First-principles data

| crystal | space group | method | work function φ [eV] |
|---|---|---|---|
| Sc₄Cs₂S₅ (0001) surface | P-3m1 | r2SCAN+rVV10 | 2.86 |